## K2Li14Zr3O14 in Immm
HSE06 results
electronic permittivity: 3.02
refractive index: 1.74
birefringence: 0.040
reflectance below the gap: 0.073
electronic polarisability: 33.7 Å³ per formula unit

## YMgO4B in Pnma, #62
HSE06 results
electronic permittivity: 2.98
refractive index: 1.73
birefringence: 0.028
reflectance below the gap: 0.071
electronic polarisability: 7.62 Å³ per formula unit

## iron(II) pyrophosphate in P2_1/c, #14
r2SCAN+U and HSE06 results
electronic permittivity: 3.00
ionic permittivity: 6.48
refractive index: 1.73
birefringence: 0.020
reflectance below the gap: 0.072
electronic polarisability: 11.7 Å³ per formula unit

## CoSbF5 in C2/c, #15
HSE06 results
electronic permittivity: 2.70
refractive index: 1.64
birefringence: 0.115
reflectance below the gap: 0.059
electronic polarisability: 8.11 Å³ per formula unit

## Ba2BiNbO6 in C2/m
r²SCAN results
electronic permittivity: 5.47
refractive index: 2.34
birefringence: 0.015
reflectance below the gap: 0.161
electronic polarisability: 22.5 Å³ per formula unit
highest polar longitudinal frequency: 648 cm-1

## neodymium oxyfluoride in Pnma, #62
r²SCAN results
electronic permittivity: 3.61
ionic permittivity: 11.9
refractive index: 1.90
birefringence: 0.008
reflectance below the gap: 0.096
electronic polarisability: 4.63 Å³ per formula unit
measured: NdOF (phase not stated): refractive index = 1.82 (at 589 nm)

## silicon triboride in Imma, #74
HSE06 results
electronic permittivity: 9.62
refractive index: 3.10
birefringence: 0.483
reflectance below the gap: 0.262
electronic polarisability: 7.21 Å³ per formula unit

## Ta2Co4O9 in P-3c1, #165
r2SCAN+U and HSE06 results
electronic permittivity: 4.49
ionic permittivity: 11.2
refractive index: 2.12
birefringence: 0.075
reflectance below the gap: 0.129
electronic polarisability: 21.1 Å³ per formula unit